DFT results

1. PuCr4Se8 (space group R-3m): r²SCAN avg. Bader charge (Cr) 1.25 e, avg. Bader charge (Pu) 1.78 e, avg. Bader charge (Se) -0.85 e
2. MnCa2O4 (space group Pbam): r²SCAN+U avg. Bader charge (Ca) 1.55 e, avg. Bader charge (Mn) 1.98 e, avg. Bader charge (O) -1.27 e
3. Ba3Pt7Ag2 (space group R-3m): r²SCAN avg. Bader charge (Ba) 1.30 e, avg. Bader charge (Pt) -0.57 e, avg. Bader charge (Ag) 0.06 e
4. Cu3PtY2 (space group Pmm2): r²SCAN avg. Bader charge (Y) 1.76 e, avg. Bader charge (Pt) -1.56 e, avg. Bader charge (Cu) -0.65 e
5. WTa2O6 (space group P4_2/mnm): r²SCAN+U avg. Bader charge (Ta) 2.90 e, avg. Bader charge (W) 1.85 e, avg. Bader charge (O) -1.28 e
6. AlZnAu4Mg2 (space group R-3m): r²SCAN avg. Bader charge (Mg) 1.64 e, avg. Bader charge (Au) -1.36 e, avg. Bader charge (Zn) 0.46 e, avg. Bader charge (Al) 1.71 e
7. Hf2RuAl3 (space group R-3m): r²SCAN avg. Bader charge (Hf) 1.20 e, avg. Bader charge (Ru) -3.95 e, avg. Bader charge (Al) 0.51 e
8. Sr7CaPd2O12 (space group R32): r²SCAN avg. Bader charge (Sr) 1.58 e, avg. Bader charge (Ca) 1.52 e, avg. Bader charge (Pd) 1.33 e, avg. Bader charge (O) -1.27 e